Simulation summary

formula	case	theory	remark	result
O vacancy with 2 added F atoms near the amorphous SiO₂/amorphous InGaZnO₄ interface	1.3 Å from interface 1 on the amorphous InGaZnO₄ side	HISS	one site in one model; not checked against measurements	binding energy (positive if bound) relative to 2 free F atoms (charge 0 before and after) 9.57 eV; binding energy (positive if bound) relative to 2 free F atoms (Fermi level at the CBM of amorphous InGaZnO4) 9.57 eV
an O vacancy with added 2 F near the interface of amorphous Al2O3 on amorphous InGaZnO4	0.2 Å into the amorphous InGaZnO4 from interface 1	HISS	one site in one model; a lower structure may be missing; not checked against measurements	binding energy (positive if bound) relative to 2 free F atoms (charge +2 before and after) 6.35 eV; binding energy (positive if bound) relative to 2 free F atoms (Fermi level at the VBM of amorphous InGaZnO4) 6.35 eV; binding energy (positive if bound) relative to 2 free F atoms (Fermi level at mid-gap of amorphous InGaZnO4) 6.35 eV